Simulation summary

According to DFT (PBEsol), LuSbS4 in C2/c, monoclinic (remark: doubtful: it relaxed to a cell whose proportions differ from the given one's by over 8%) has a lowest zone-center optical phonon frequency (negative if imaginary) of 59.89 1/cm.
At the HISS+SOC level, Ba2LuPO6 in Fm-3m, cubic shows a lowest zone-center optical phonon frequency (negative if imaginary) of 144.4 1/cm.
At the HSE06 hybrid DFT level, CaZn2Si2 in I4/mmm, tetragonal shows a lowest zone-center optical phonon frequency (negative if imaginary) of -58.45 1/cm.
At the r2SCAN meta-GGA level, CoCu2 in C2/m, monoclinic (cell parameters taken from IrCu2) shows a lowest zone-center optical phonon frequency (negative if imaginary) of 67.05 1/cm.
When AlN (P63mc) is measured, the thermal conductivity is 260 W/(m K) (substrate ceramic). When AlN (phase not stated) is measured, the thermal conductivity is 181 W/(m K) (ceramic, sintered with 8% YF3, yttrium aluminate second phase) and the thermal conductivity is 185 W/(m K) (ceramic, sintered with 5% YF3, yttrium aluminate second phase). At the r2SCAN meta-GGA level, AlN in P42/mnm, tetragonal shows a lowest zone-center optical phonon frequency (negative if imaginary) of 129.8 1/cm, a lattice thermal conductivity at 300 K, averaged over x, y and z of 247.5 W/m·K, a phonon thermal conductivity perpendicular to the c-axis at 300 K of 213.0 W/m·K, a κL,c(300 K) of 316.6 W/m·K and a Tr(κL)/3 at 300 K with zero isotopic mass variance of 247.8 W/m·K.
At the HSE06 hybrid DFT level, ε-Cu3Sn in Pmmn, orthorhombic (ε_biax = -3.6% in the (010) plane) shows a lowest zone-center optical phonon frequency (negative if imaginary) of 94.46 1/cm.
According to DFT (PBEsol), rock-salt ScSe (under biaxial strain of +2% in the (001) plane, other dimensions fixed) has a lowest zone-center optical phonon frequency (negative if imaginary) of 215.1 1/cm.
At the rVV10 level, InGaTe3 in Cmc21, orthorhombic shows a lowest zone-center optical phonon frequency (negative if imaginary) of 21.93 1/cm.